WMoSiN in Pmm2 by r²SCAN → lattice constant a 2.782 Å, lattice constant b 2.976 Å, lattice constant c 6.169 Å, density 10.46 g/cm³, mean distance to the nearest neighbour 2.265 Å
CuAg$_{2}$C$_{3}$N$_{3}$S$_{3}$ in Cm, No. 8 by HSE03 → volume 21.5 Å³/atom
Ti4PN2S in P-6m2 by PBEsol → bulk modulus 207 GPa
ordered Ta$_{0.5}$Nb$_{0.5}$VN$_{2}$ in Pmm2, No. 25 by HSE06 → volume 9.6 Å³/atom
CaCu4In in F-43m, +0.75% uniaxial strain along [001] by HSE03 → density of states within about 0.2 eV of the Fermi level 0.413 states/eV per atom, energy relative to the unstrained cell 0.243 meV/atom, uniaxial stress, positive in tension 0.626 GPa
NaScSeTe in R3m, No. 160 by PET-MAD-S 1.6+D3(BJ) (machine-learned potential) → elastic constant C44 26.72 GPa, Poisson's ratio (Hill average) 0.215, longitudinal speed of sound in a polycrystal 4.218 km/s, transverse speed of sound in a polycrystal 2.541 km/s, elastic Debye temperature 285.6 K
Nb$_{2}$Al$_{3}$ in P4/m, No. 83 by HSE06 → volume 16.3 Å³/atom
ordered Mg$_{0.5}$Cd$_{0.5}$SiP$_{2}$ in I$\bar{4}$, No. 82, (001) plane strained biaxially by +2.4%, remaining dimensions unchanged by PET-MAD-S 1.6 (machine-learned potential) (remark: without LO-TO splitting) → highest zone-center phonon frequency 439 cm-1